Simulation summary

- CdI2-type ZnBr2 layer stacked antiparallel on SnSe2 in the AbC AcB configuration, registry given bottom first, anions in caps, strained to a shared lattice constant a: rev-vdW-DF2 with spin-orbit coupling (remark: not checked against measurements) valence band maximum relative to the vacuum above (at Γ) -5.857 eV, share of the valence band maximum on layer 1 from the bottom 100 %, share of the valence band maximum on layer 2 from the bottom 0.00 %, conduction band minimum relative to the vacuum above (at M) -5.242 eV, share of the conduction band minimum on layer 1 from the bottom 97 %, share of the conduction band minimum on layer 2 from the bottom 3 %
- bilayer of GaSe-type GaInSe2 (Se-Ga-In-Se from the bottom) on GaSe-type GaInSe2 (Se-In-Ga-Se from the bottom) in AbbA BaaB stacking, stacking written from the bottom layer up, anion sites capitalized: r²SCAN+rVV10 (remark: not checked against measurements) valence band maximum relative to the vacuum above (at 0.14 of the way from Γ to K) -5.999 eV, share of the valence band maximum on layer 1 from the bottom 50 %, share of the valence band maximum on layer 2 from the bottom 50 %, conduction band minimum relative to the vacuum above (at Γ) -4.459 eV, share of the conduction band minimum on layer 1 from the bottom 50 %, share of the conduction band minimum on layer 2 from the bottom 50 %